We ran HSE06 on an N vacancy near the interface of SiO2 on polar GaN surfaces (d = 1.3 Å into GaN, interface 1: Ga-polar GaN(0001)/SiO2) (remark: one site in one model; one charge is only metastable; the defect moves or rebonds away from this site; includes a wider rearrangement of the stack; this method missed its lab check) and found that its energy of the -1/-2 transition level relative to the valence-band edge of GaN is 4.34 eV and its energy of the -1/-3 transition level relative to the valence-band edge of GaN is 4.28 eV.

We ran HISS on an N vacancy near the interface of Al2O3 on GaN(0001) (0.9 Å into the GaN from interface 2, the N face, (000-1), of GaN against Al2O3, at a site bonded to 1 Al + 3 Ga) (remark: one site in one model; not converged with the cell's size; the same calculation in HSE06 missed its lab check) and found that its energy of the +3/+1 transition level relative to the valence-band edge of GaN is 1.17 eV.

When an N vacancy near the interface of pseudomorphic Al0.25Ga0.75N on GaN(0001) (4.1 Å into the Al0.25Ga0.75N from interface 2, the N face, (000-1), of GaN against Al0.25Ga0.75N, at a site bonded to 1 Al + 3 Ga) is calculated with HSE06 (remark: one site in one model; this method missed its lab check), the energy of the +3/+1 transition level relative to the valence-band edge of GaN is 0.42 eV, the CTL (+3/+1) depth below the GaN CBM is 2.79 eV, the energy of the +3/+1 transition level relative to the valence-band edge of Al0.25Ga0.75N is 0.67 eV, the CTL (+3/+1) depth below the Al0.25Ga0.75N CBM is 3.05 eV, the energy of the +1/0 transition level relative to the valence-band edge of GaN is 3.09 eV and the CTL (+1/0) depth below the GaN CBM is 0.12 eV.